Computed values

hydroxylated monoclinic HfO2(001), with 7.6 bridging OH per nm², then modified (OH replaced by Cl: 5.7 per nm²), recoil ejection of HfCl from the surface, kick along the outward surface normal applied to HfCl as a unit, bridging ligands included, 4 Hf-O, 1 Hf-Cl and 1 Cl-Hf surface bonds, Hf 2.52 Å beneath the topmost atom, 1.06 nm² supercell, T = 0 K; HSE06 on r2SCAN geometries (remark: not checked against measurements); energy to remove a neutral HfCl fragment to infinity without any relaxation 19.09 eV